DFT results

We ran harmonic transition-state theory on r2SCAN+rVV10//rev-vdW-DF2 on the reaction MoF5* → MoF4* + F* on Mo(110) precovered with 3.6 C2H5 per nm² (1.12 nm² cell) (remark: the same calculation in rev-vdW-DF2 missed its lab check on clean surfaces' barriers; it may split as it lands; may be too fast, as any rise to the separated fragments isn't counted) and found that its log10(k_f/s⁻¹) at 200 °C is 9.0, its log10(k_f/s⁻¹) at 300 °C is 9.7 and its log10(k_f/s⁻¹) at 400 °C is 10.1. When the reaction Al(CH3)2Cl* → Al(CH3)Cl* + CH3* on Al-terminated θ-CuAl2(001) precovered with 2.2 Me-amd per nm² (1.83 nm² cell, Me-amd: N,N'-dimethylacetamidinate) is calculated with harmonic transition-state theory on r2SCAN+rVV10//rev-vdW-DF2 (remark: the same calculation in rev-vdW-DF2 missed its lab check on clean surfaces' barriers; the layer rearranges into a lower form than its reference; the layer has a lower arrangement that the search missed; the barrier may be too high, as the path starts above the reactants' lowest state; counts from the reactant's rearranged layer; the top may be too high, as its layer is in a higher form than the reactant's; may be too fast, as any rise to the separated fragments isn't counted), the log10(k_f/s⁻¹) at 200 °C is 2.3, the log10(k_f/s⁻¹) at 300 °C is 4.1 and the log10(k_f/s⁻¹) at 400 °C is 5.4. We ran harmonic transition-state theory on RPBE//rev-vdW-DF2 on the surface step RuCl4* + Zn* → RuCl3* + ZnCl* on an Ru(0001) slab carrying 15.7 preadsorbed Zn atoms per nm² (1.02 nm² cell) (remark: the path's real top is probably higher; the barrier may be too low, as DFT didn't follow the whole path; only an estimate, as no saddle converged; may be too fast, as any rise to the separated fragments isn't counted) and found that its log10 of the forward rate constant in site⁻¹ s⁻¹ at 200 °C and unit coverages is 13.0, its log10 of the forward rate constant in site⁻¹ s⁻¹ at 300 °C and unit coverages is 13.1 and its log10 of the forward rate constant in site⁻¹ s⁻¹ at 400 °C and unit coverages is 13.1. When the dissociation of SiCl2F* into SiCl2* and F* on the Si-terminated HfSi(210) surface (lattice parameters b < c < a) is calculated with harmonic transition-state theory on r2SCAN+rVV10//rev-vdW-DF2 (remark: the same calculation in rev-vdW-DF2 missed its lab check on barriers), the log10(k_f/s⁻¹) at 200 °C is 6.1, the log10(k_f/s⁻¹) at 300 °C is 7.3, the log10(k_f/s⁻¹) at 400 °C is 8.1 and the base-10 logarithm of the per-site reverse rate constant in s⁻¹ at 300 °C and unit coverages is 7.5. When CH2C(C)CH* → CH2CC* + CH* on Al/Ru-terminated RuAl(110) is calculated with harmonic transition-state theory on rev-vdW-DF2 (remark: this method missed its lab check on barriers), the log10(k_f/s⁻¹) at 200 °C is 9.0, the log10(k_f/s⁻¹) at 300 °C is 9.8, the log10(k_f/s⁻¹) at 400 °C is 10.3 and the base-10 logarithm of the per-site reverse rate constant in s⁻¹ at 300 °C and unit coverages is 3.8. When the reaction Al(CH3)Cl* → AlCl* + CH3* on Al/Rh-terminated RhAl(110) precovered with 5.9 Al(CH3) per nm² (1.01 nm² cell) is calculated with harmonic transition-state theory on optB88-vdW//rev-vdW-DF2 (remark: the same calculation in rev-vdW-DF2 missed its lab check on clean surfaces' barriers; the layer rearranges into a higher form than its reference, and a lower one may exist; a lower path, on which other bonds change too, may exist; only an estimate, as no saddle converged), the log10(k_f/s⁻¹) at 200 °C is -25.3, the log10(k_f/s⁻¹) at 300 °C is -18.6, the log10(k_f/s⁻¹) at 400 °C is -14.0 and the base-10 logarithm of the per-site reverse rate constant in s⁻¹ at 300 °C and unit coverages is -7.4. We ran harmonic transition-state theory on RPBE//rev-vdW-DF2 on the reaction Rh(CH2CHCHCH2)(Cp)* → Rh(CH2CHCCH2)(Cp)* + H* on Rh(111) precovered with 5.7 NH per nm² (1.57 nm² cell) (remark: an adsorbate's ring lies on the surface, and has nearly left its metal; an adsorbed state may be short-lived; may be too fast, as any rise to the separated fragments isn't counted; the reactant is unbound in this method, so this means little) and found that its log10(k_f/s⁻¹) at 200 °C is -2.0, its log10(k_f/s⁻¹) at 300 °C is 0.6 and its log10(k_f/s⁻¹) at 400 °C is 2.4. When the reaction Ta(CH3)2(NH)Cl2* → Ta(CH3)2Cl2* + NH* on N-terminated ε-TaN(10-11) is calculated with harmonic transition-state theory on r2SCAN+rVV10//rev-vdW-DF2 (remark: the same calculation in rev-vdW-DF2 missed its lab check on barriers; the barrier may be far too high, as the path may not begin at the reactant's lowest pose; only an estimate, as no saddle converged), the log10(k_f/s⁻¹) at 200 °C is 6.2, the log10(k_f/s⁻¹) at 300 °C is 7.6, the log10(k_f/s⁻¹) at 400 °C is 8.6 and the base-10 logarithm of the per-site reverse rate constant in s⁻¹ at 300 °C and unit coverages is 3.3.